Hf3Ti2Se10 [P-3m1, #164], neutral missing Se atom (V(Se)) (site 2 of 5), 45-atom cell by r2SCAN+D3(BJ) => average outward displacement of the defect's nearest neighbors 0.361 Å, largest displacement of a host atom 0.388 Å
VN [I41md], (110) surface, 4.7 Å film by DFT-PBEsol (remark: doubtful: the gap is so narrow that the bands may be crossed or inverted) => theoretical band gap 0.1 eV [experimental value: bulk VN (NaCl type, Fm-3m): band gap = 0 eV (a metal, no gap)]
Y4In5Se3 [C2/m, #12] by mBEEF (remark: doubtful: it includes the strain energy of another functional's geometry) => ΔEf -1.0 eV/atom
SnGe5Se3Te3 [Cm, #8], neutral missing Ge atom (V(Ge)) (site 1 of 5), 36-atom cell, from the pure elements by PET-OMAD-S (machine-learned potential) => formation energy 0.3 eV
Zr2VSe6, Br substitutional on Se (Br(Se)) in a sheet, 1 in 24 by PET-OMat-S (machine-learned potential) => energy of substitution -0.8 eV
Nb3WMo6(010) surface [P21/m, #11], 6.7 Å film by DFT (r2SCAN) => theoretical band gap 0.0 eV
MnNi14As [P4/mmm, #123], neutral missing Ni atom (V(Ni)) (site 1 of 5), 32-atom cell, from the pure elements by SOGGA11 (remark: doubtful: it includes the strain energy of another functional's geometry) => formation energy 0.7 eV
Pt3Ni4 [Immm, #71] by MEAM (force field) => incompressibility 224 GPa
PtPd4Cu4(001) surface [I4/mmm, #139], 3.7 Å film by HSEsol => E_vac − EF 4.9 eV
Ag5Au3O8 [P-1, #2] by MACE-MPA-0 (machine-learned potential) => volume 16 Å³ per atom
Zr3CoSi3 [C2/m, #12], neutral missing Zr atom (V(Zr)) (10-fold site), 42-atom cell, from the pure elements by r2SCAN+SOC (remark: doubtful: it includes the strain energy of another functional's geometry) => formation energy 3.8 eV
BaAlGe [P63/mmc], neutral Ba interstitial, 48-atom cell by r2SCAN+SOC => electronic density of states near the Fermi level (within about 0.4 eV) 0.389 states/eV per atom
GaAlS3 [R3c, #161] by DFT (LDA) => incompressibility 104 GPa
Pt4S3Te5 [P3m1, #156], I substitutional on Te (I(Te)) (site 2 of 5), 1 in 20 by r2SCAN+rVV10 => electronic density of states near the Fermi level (within about 0.4 eV) 0.333 states/eV per atom
Ag4TeSe2S3 [C2/m, #12] by LAK (remark: doubtful: the cell and its end members may not have kept one structure) => excess enthalpy over a mechanical mixture of I4/m Ag4TeSe5 and I4/m Ag4TeS5 9.427 meV atom⁻¹
Ti2W2C3 [C2/m] by r2SCAN+SOC (remark: doubtful: it includes the strain energy of another functional's geometry) => ΔEf -0.6 eV/atom